Compound  System  Theory  Remark  ΔH_subl at T = 298 K [kJ/mol]
solid Sr(C9H10BN6)2 (C9H10BN6 has SMILES c1cnn([BH-](n2cccn2)n2cccn2)c1)  molecular crystal, space group P21/c, 4 formula units per primitive cell  r2SCAN-D4//rev-vdW-DF2  the same calculation in rev-vdW-DF2 missed its lab check on differences between like compounds  150.9
the sublimation 1/3 Sn3(Me)6S3(s) → SnC2H6S(g)  molecular crystal, space group P21/c, 8 formula units per primitive cell  PBE0-D4//rev-vdW-DF2  the same calculation in rev-vdW-DF2 missed its lab check on differences between like compounds  220.3
solid C10H24Cl2GeN6 (SMILES CN(C)C(=[N][Ge]([Cl])([Cl])[N]=C(N(C)C)N(C)C)N(C)C)  molecular crystal, space group P21/c, 4 formula units per primitive cell  rev-vdW-DF2  this method missed its lab check on differences between like compounds; this functional's sublimation energies depend on the pseudopotentials  137.7
the sublimation 1/2 Hf2(C6H15NSi)2(NMe2)4(s) → HfC10H27N3Si(g) (C6H15NSi has SMILES CC(C)(C)[Si](C)(C)[N-2])  molecular crystal, space group P21/c, 2 formula units per primitive cell  r2SCAN+rVV10//rev-vdW-DF2  the same calculation in rev-vdW-DF2 missed its lab check on differences between like compounds  363.0